{"formula": "Ga4AlN4P", "sg": "Imm2", "case": "neutral nitrogen-on-phosphorus antisite defect, supercell size: 50 atoms", "xc": "PBEsol", "DOS within ~0.4 eV of E_F [states/eV per atom]": 0.058}
{"formula": "Mg3ScZr2", "sg": "C2/m", "xc": "r2SCAN", "DOS within ~0.4 eV of E_F [states/eV per atom]": 0.869}
{"formula": "La3PS2", "sg": "C2/m", "xc": "r2SCAN", "DOS within ~0.4 eV of E_F [states/eV per atom]": 0.438}
{"formula": "RuPtNi2Al4", "sg": "P4/mmm", "xc": "HSE06", "DOS within ~0.4 eV of E_F [states/eV per atom]": 0.284}
{"formula": "WTiMo2S8", "sg": "Pmm2", "case": "antimony-on-molybdenum substitution (site 2 of 2), on 1 of 4 sublattice sites", "xc": "GFN1-xTB (tight binding)", "remark": "doubtful: it relaxed to a cell whose proportions differ from the given one's by over 8%", "DOS within ~0.4 eV of E_F [states/eV per atom]": 0.374}
{"formula": "SnTe2", "sg": "Pa-3", "case": "iodine-on-tellurium substitution, on 1 of 16 sublattice sites", "xc": "optPBE-vdW", "remark": "doubtful: the average over energy may be far from the value at the Fermi level itself, and can even change the other way", "DOS within ~0.4 eV of E_F [states/eV per atom]": 0.266}
{"formula": "Zr2Sn", "sg": "P63/mmc", "xc": "BEEF-vdW", "DOS within ~0.4 eV of E_F [states/eV per atom]": 0.689}
{"formula": "Sc4Pd3Zn", "sg": "P4/mmm", "case": "neutral Sc vacancy (next to 8 Pd and 6 Sc), 32-atom cell", "xc": "r2SCAN", "DOS within ~0.4 eV of E_F [states/eV per atom]": 0.638}
{"formula": "Ca2Pd3Ga", "sg": "R-3m", "case": "tantalum-on-calcium substitution, Ta doping level: 6.25%", "xc": "r²SCAN+SOC", "DOS within ~0.4 eV of E_F [states/eV per atom]": 0.437}
{"formula": "Zr2FeSi2", "sg": "C2/m", "case": "neutral iron-on-silicon antisite defect (9-fold site), supercell size: 30 atoms", "xc": "LDA", "DOS within ~0.4 eV of E_F [states/eV per atom]": 0.796, "spin polarization near E_F [%]": -1.91, "net spin magnetization integrated over the cell [Bohr magnetons]": 2.498, "highest spin moment of any atom [Bohr magnetons]": 1.769}
{"formula": "Ca2PdZn4Si3", "sg": "P-4m2", "case": "silver-on-zinc substitution (site 1 of 3), on 1 of 12 sublattice sites", "xc": "PBEsol", "remark": "doubtful: it relaxed to a cell whose proportions differ from the given one's by over 8%", "DOS within ~0.4 eV of E_F [states/eV per atom]": 0.340}
{"formula": "Zr2WMoS8", "sg": "Pmm2", "case": "selenium-on-sulfur substitution (next to 2 Mo and 1 Zr), on 1 of 16 sublattice sites", "xc": "r2SCAN", "DOS within ~0.4 eV of E_F [states/eV per atom]": 0.500}